Simulation summary

When a Ga atom (bonded to 4 O at 1.81 to 1.92 Å) in a-GaZnO (Ga:Zn = 2:1) (defect-free, quenched sample 8) is calculated with r2SCAN (remark: such values missed their lab check; a learned potential made the glass), the C_Q(⁷¹Ga) is -23.3 MHz and the quadrupole asymmetry parameter η is 0.55.
When substitutional Au on the Sb site in tellurantimony (antimony telluride) is calculated with HSE06 (remark: this charge state isn't settled), the nearest-neighbor Au-Te distance (charge state -2) is 2.67 Å and the displacement of Au from the lattice site in charge state -2 is 1.25 Å.
When reconstructed fluorinated h-La₂O₃(0001) with F, after adsorption of 1.7 HF per nm² (1.20 nm² cell) is calculated with HSE06//r²SCAN+rVV10 (remark: a rebuilt layer, which a real surface needn't reach), the shift of the vacuum level from the unmodified surface, relative to the potential deep in the slab is 0.08 eV.
When SiCl₃CH₃* on NiSi(010) (Ni/Si termination, cell with b < a < c) is calculated with optB88-vdW//rev-vdW-DF2 (remark: the same calculation in rev-vdW-DF2 missed its lab check on binding energies), the harmonic Gibbs free energy of adsorption at 10 Pa and 200 °C is 0.67 eV, the harmonic Gibbs free energy of adsorption at 10 Pa and 300 °C is 0.91 eV and the harmonic Gibbs free energy of adsorption at 10 Pa and 400 °C is 1.14 eV.
We ran harmonic transition-state theory on RPBE//rev-vdW-DF2 on the reaction HCOOH* → HCOO* + H* on Mo(321) precovered with 6.3 Br per nm² (1.11 nm² cell) (remark: any barrier to entering the layer is left out) and found that its log10 of the reactive sticking coefficient at 300 °C, neglecting site blocking by the layer is -8.7.
We ran r2SCAN on an O atom (bonded to 4 In; 2.76 Å from the defect) at an O vacancy (charge 0; the missing O was bonded to 4 In; nearest metals In at 1.7 Å, In at 1.9 Å, In at 2.3 Å, In at 2.4 Å and Ga at 3.5 Å) in a-InGaO (In:Ga = 2:1) (remark: not checked against measurements; a learned potential made the glass; it may ionize in a larger cell; with the core hole its sign may differ) and found that its O 1s BE shift (initial state only) vs. mean O BE of the defect-free film is -0.12 eV and its initial-state O 1s core-level binding energy shift relative to the same atom in the defect-free structure is 0.09 eV.
When Ta at the Σ17 (410)[001] symmetric tilt CSL boundary in fcc Cu (substituting for Cu, 1.26 solute atoms per nm²) is calculated with r²SCAN + Landauer transport (remark: this method missed its lab check on pure metals' clean boundaries; may not be converged), the segregation-induced change in GB specific resistance is 0.224 fΩ m², the RA product is 0.353 fΩ m², the mean electron reflection probability is 28.6 % and the Landauer conductance per unit area is 0.8108 ×10¹⁵ S/m².
We ran RPBE at r²SCAN's lattice on the complex formed by a Cd monovacancy and substitutional F on the Te site in zinc-blende cadmium telluride (charge -1, Cs symmetry, local vibrational mode: the highest of 2, an asymmetric Cd-F-Cd stretch) and found that its harmonic vibrational frequency (64-site supercell, single k-point) is 287 1/cm.
We ran r2SCAN on an O atom (neighbours In at 2.07 Å (which has 4 O), In at 2.14 Å (5 O), In at 2.17 Å (5 O); 2.42 Å from the defect) at an O vacancy (charge 0; the missing O was bonded to 4 In; nearest metals In at 1.8 Å, In at 2.0 Å, In at 2.4 Å, In at 2.7 Å and In at 3.9 Å) in In-Ga-Zn oxide (amorphous, 10:1:1 metal atomic ratio) (remark: not checked against measurements; a learned potential made the glass; with the core hole its sign may differ) and found that its O 1s BE shift (initial state only) vs. mean O BE of the defect-free film is 0.28 eV and its initial-state O 1s core-level binding energy shift relative to the same atom in the defect-free structure is 0.39 eV.
We ran HISS on interstitial O in amorphous InGaZnO4 (at a site where it rests at charge 0 as a peroxide ion, with O bonded to Ga at 1.87 Å, Zn at 2.24 Å, and O bonded to Zn at 2.02 Å, Zn at 2.17 Å, In at 2.31 Å) (remark: a learned potential made the glass; not checked against measurements, and a related check on crystals missed; one site in one model; includes a lasting rearrangement of the glass) and found that its (0/-2) thermodynamic transition level below the conduction band edge is 1.36 eV and its (0/-2) thermodynamic transition level above the valence band edge is 2.19 eV.
When monoclinic P21/c ZrO₂ co-doped with Ge (6.25%) and Sn (6.25%) on the cation sublattice (stress-free, one quasi-random Zr28Ge2Sn2O64 cell) is calculated with r²SCAN+rVV10, the effective coordination number of germanium is 5.2, the average bond distance of Ge to its bonded neighbors is 1.905 Å, the effective coordination number of zirconium is 6.4, the average bond distance of Zr to its bonded neighbors is 2.129 Å, the effective coordination number of tin is 6.3 and the average bond distance of Sn to its bonded neighbors is 2.094 Å.
When Nb on Mo's site next to a vacancy of S in 2H-MoS2 (P63/mmc) (2H polytype, at the measured lattice, charge -1, atom: S with 2 Mo at 2.37 Å and 1 Nb at 2.41 Å, 2.4 Å from the defect) is calculated with r²SCAN ΔSCF (remark: such values missed their lab check, which had only other elements), the S 2p XPS chemical shift relative to the defect-free host is -0.72 eV, the S 2p BE shift due to initial-state effects, relative to the perfect lattice is -0.80 eV and the final-state term of the S 2p CLS (referenced to the defect-free bulk) is 0.08 eV.
We ran PBEsol at r²SCAN's lattice on the complex formed by a N interstitial and substitutional Ge on the Al site in wurtzite aluminum nitride (P6₃mc) (charge +1, Cs symmetry, local vibrational mode: the only one, mainly a stretch of N-N) and found that its ω_harm is 1266 1/cm.
We ran DD-PBE0 on HSE06 geometries on the complex formed by substitutional Y on the Hf site and substitutional Ta on the Hf site in monoclinic hafnium oxide (charge +1, spin 1/2, about C1 symmetry, nucleus: Ta with 7 O at 1.90 to 2.20 Å, part of the defect, 3.71 Å from the atom with the most spin) and found that its atomic spin population (Voronoi partitioning) is -0.001 electrons.
We ran r2SCAN on an O atom (bonded to 2 In and 2 Zn at 1.93 to 2.20 Å) (the lower in coupling of 2 such) in amorphous In-Zn oxide (In:Zn = 1:1) (defect-free, quenched sample 7) (remark: such values missed their lab check; a learned potential made the glass) and found that its C_Q(¹⁷O) is 0.96 MHz and its quadrupole asymmetry parameter η is 0.71.
When tin on the silicon sublattice at the Si-core 90° Shockley partial dislocation in cubic SiC (silicon carbide) (F-43m) (Burgers vector 1/6⟨112⟩, line along ⟨110⟩, glide plane (111), core structure: glide set, with the double-period reconstruction, one defect per 12.3 Å of line) is calculated with HSE06 on r²SCAN geometries (remark: the same calculation in r2SCAN missed its lab check in Si), the binding energy to the dislocation in charge state 0 (positive = attractive) is 0.92 eV.
When the removal of one surface atom as IrO3(g) on Ir(111) surface carrying 5.2 adsorbed oxygen atoms per nm², with no termination before adsorption (0.76 nm² cell) is calculated with RPBE//r²SCAN+rVV10 (remark: not checked against measurements; an upper bound), the E_rem, lowest value among the sites found, any ligands sourced from the surface is 4.33 eV.
When an O atom (bonded to 3 Ga at 1.89 to 2.14 Å) in amorphous-phase Ga₂O₃ (defect-free, quenched sample 5) is calculated with r2SCAN (remark: such values missed their lab check; a learned potential made the glass), the C_Q(¹⁷O) is 4.86 MHz and the quadrupole asymmetry parameter η is 0.85.
When a Zn atom (bonded to 4 O; 3.81 Å from the defect) at an O vacancy (charge +2; the missing O was bonded to 1 Ga and 3 Zn; nearest metals Zn at 1.7 Å, Zn at 2.4 Å, Ga at 2.4 Å, Zn at 3.0 Å and Ga at 3.3 Å) in In-Ga-Zn oxide (amorphous, 1:1:2 metal atomic ratio) is calculated with r2SCAN (remark: not checked against measurements; a learned potential made the glass; includes a lasting rearrangement of the glass; without the cell's charged background, about 0.2 eV higher per unit of positive charge; with the core hole its sign may differ), the Zn 1s BE shift (initial state only) vs. mean Zn BE of the defect-free film is 0.10 eV and the initial-state Zn 1s core-level binding energy shift relative to the same atom in the defect-free structure is -0.42 eV.
We ran r2SCAN on Ge on Si's site next to Sn on Si's site in α-quartz SiO2 (P3221) (net spin 0 μB at charge 0 and 1 μB at charge -1) (remark: the same atoms are lower as another defect) and found that its mass-weighted structural difference ΔQ = (Σ m_i ΔR_i²)^½ between charge states 0 and -1 is 5.75 amu^½ Å and its maximum atomic displacement between charge states 0 and -1 is 0.63 Å.
When the dissociation of adsorbed N₂H₄ into adsorbed NH₂NH and H on Rh(211) with 1.7 preadsorbed Cp ligands per nm² (1.78 nm² cell) is calculated with rev-vdW-DF2 (remark: this method missed its lab check on clean surfaces' barriers; the search may have missed a lower arrangement of the layer; any barrier to entering the layer is left out), the apparent activation energy relative to the gas-phase reactant is -0.83 eV.
When gaseous GaMe2(OH2) (name: aquadimethylgallium) is calculated with G0W0@ωB97X-D3(BJ)//ωB97X-D3(BJ) (remark: not checked against measurements), the ionization energy of occupied level 7, counted from the highest, degenerate levels grouped is 13.6 eV, the ionization energy of occupied level 8, counted from the highest, degenerate levels grouped is 14.1 eV, the ionization energy of occupied level 9, counted from the highest, degenerate levels grouped is 16.0 eV, the ionization energy of occupied level 10, counted from the highest, degenerate levels grouped is 19.9 eV, the ionization energy of occupied level 11, counted from the highest, degenerate levels grouped is 21.4 eV and the ionization energy of occupied level 12, counted from the highest, degenerate levels grouped is 21.7 eV.
When a Si dangling bond (backed by three C) near the interface of SiO2 on the polar faces of 4H-SiC (model 3) (0.6 Å into the 4H-SiC from interface 1, the Si face, (0001), of 4H-SiC against SiO2, total charge 0, reaction: Si• + HF → Si-F + H) is calculated with HISS (remark: one path at one site in one model; the released atom ends up bonded, not free; not checked against measurements), the E_IS relative to neutral DB + HF(g) is -0.14 eV, the energy of the transition state with respect to the neutral dangling bond plus free HF is 1.14 eV and the formation energy of the final state from the neutral dangling bond and gas-phase HF is -3.03 eV.
We ran transition-state theory on ωB97M-V//r²SCAN+rVV10 on the reaction (O)2AlEt* + H2O → (O)2Al(OH)* + C2H6 (co-reactant's ligand exchange; following O-H* + AlEt3 → O-AlEt2* + C2H6 and then O-H* + O-AlEt2* → (O)2AlEt* + C2H6; the grafted Al is bonded to two O and one OH of the surface) on hydroxylated α-Al2O3(0001), with 15.3 bridging OH per nm² (1.37 nm² cell) (remark: r2SCAN+rVV10 missed its lab check on barriers) and found that its log10 of the number of barrier crossings per second per free site from the gas at 1 Torr, 100 °C is -5.0, its log10 of the number of barrier crossings per second per free site from the gas at 1 Torr, 200 °C is -3.3, its log10 of the number of barrier crossings per second per free site from the gas at 1 Torr, 300 °C is -2.2, its log10 of the number of barrier crossings per second per free site from the gas at 1 Torr, 400 °C is -1.5, its common logarithm of the rate constant in s⁻¹ for the adsorbed reactant to cross the barrier at 100 °C is -2.0 and its common logarithm of the rate constant in s⁻¹ for the adsorbed reactant to cross the barrier at 200 °C is 1.2.